Computed values

r2SCAN gives a neutral Li vacancy (V_Li) in NaTl-type GaLi (32-atom cell) an electronic density of states near the Fermi level (within about 0.4 eV) of 0.064 states/eV per atom. PBEsol gives a (010) slab of C₃Hf₂Zr [#71] (6.9 Å film) an electronic density of states near the Fermi level (within about 0.2 eV) of 0.176 states/eV per atom.